Computed values

Zr36Ge17SbN18 in P-6m2
functional: DFT-r2SCAN
B0: 166 GPa

Sr3B2S6 in C2/c
functional: DFT-HSE06
calculated band gap: 3.30 eV

Ba3Al3N5 in P-1
functional: DFT-HSE06
calculated direct gap Eg^dir: 2.99 eV
calculated electronic band gap Eg with SOC included: 2.83 eV
ρ: 5.28 g cm⁻³
energy above the lowest-energy combination of other phases: 37 meV per atom

Zr6FeGa2 (10-10) surface in P-62m
functional: DFT-r2SCAN
surface energy σ: 1.73 J/m^2

W2MnB2 (201) surface in P4/mbm
functional: DFT-r2SCAN
H adsorption energy (r2SCAN): -0.92 eV
N adsorption energy (r2SCAN): -1.59 eV
r2SCAN adsorption energy of H relative to that of N: 0.667 eV

Mn2GaO4 in Imma, neutral Mn monovacancy
functional: r2SCAN+U
change in total cell magnetization due to one vacancy: 5 μB

rock-salt MnN in Fm-3m, neutral N monovacancy
functional: r2SCAN with the RPA's correction
RPA-corrected E_vac (most electronegative element): 0.27 eV

FePb2 in I4/mcm
functional: DFT-r2SCAN
net magnetic moment μ: 0.95 μB per atom